{"compound": "Li2TaNbO6", "space_group": "R3", "system": "+2% uniaxial strain along [0001]", "method": "DFT-PBEsol", "directionally averaged hole effective mass (harmonic mean) [m_e]": 1.832, "strain energy E_s [meV atom⁻¹]": 2.587, "uniaxial stress σ (positive in tension) [GPa]": 4.202}
{"compound": "Cd2ZnSeTe2", "space_group": "Imm2", "system": "+3% biaxial strain in the (100) plane, other dimensions held", "method": "DFT-PBEsol", "remark": "doubtful: the gap is so narrow that the bands may be inverted", "directionally averaged hole effective mass (harmonic mean) [m_e]": 0.079}
{"compound": "cubic BaTiO3", "space_group": "Pm-3m", "method": "DFT (LDA)", "directionally averaged hole effective mass (harmonic mean) [m_e]": 1.082}
{"compound": "Pb4Mg4S7Se", "space_group": "Cm", "system": "+1% biaxial strain in the (100) plane", "method": "DFT-PBEsol", "directionally averaged hole effective mass (harmonic mean) [m_e]": 0.394, "strain energy E_s [meV atom⁻¹]": 0.655, "average in-plane stress (σ_xx + σ_yy)/2 (tensile > 0) [GPa]": 0.418}
{"compound": "Ge₂SiN₄", "space_group": "Imma, No. 74", "system": "(001)-plane biaxial strain: -1%", "method": "DFT-PBE", "directionally averaged hole effective mass (harmonic mean) [m_e]": 0.962, "strain energy E_s [meV atom⁻¹]": 2.703, "average in-plane stress (σ_xx + σ_yy)/2 (tensile > 0) [GPa]": -4.388}
{"compound": "Sn₂GeSiO₈", "space_group": "Cmm2, No. 35", "method": "WC", "directionally averaged hole effective mass (harmonic mean) [m_e]": 1.524}
{"compound": "Sc2Te3", "system": "sheet, +2% uniaxial strain along a shortest lattice vector", "method": "DFT-r2SCAN", "directionally averaged hole effective mass (harmonic mean) [m_e]": 0.201, "strain energy E_s [meV atom⁻¹]": 2.071, "uniaxial stress (tension positive) [N/m]": 1.336}
{"compound": "CsPt₂Se₃", "space_group": "R3̄m, No. 166", "method": "DFT-PBE", "directionally averaged hole effective mass (harmonic mean) [m_e]": 1.127}